Formula & Symmetry & Theory & Result \\
\hline
antifluorite Be$_{2}$C & - & PBEsol on HSE06 bands+SOC & electron mobility averaged over all directions at room temperature 2195 cm2/V·s; electron mobility μ$_{e}$ in the loading direction at room temperature 2195 cm2/V·s; mean electron mobility transverse to the applied stress at room temperature 2195 cm2/V·s; μ$_{p}$ at room temperature (isotropic average) 898.8 cm2/V·s; hole mobility parallel to the applied stress at room temperature 898.8 cm2/V·s; average μ$_{h}$ normal to the stress axis at room temperature 898.8 cm2/V·s \\
Ta-Ti-Ru compound TaTiRu$_{2}$ & P4/mmm, #123 & DFT (PBE) & computed energy band gap 0.00 eV \\